First-principles data

At the r²SCAN level, Ti2Ni4ZnAl [P-3m1] (-3.6% uniaxial strain along [1-100], other dimensions held) shows a calculated band-gap energy of 0.00 eV.
At the HSE06 level, CrCoLi₂O₄ [#12] (+1.5% strain along [001], no Poisson relaxation) shows a calculated band-gap energy of 3.74 eV.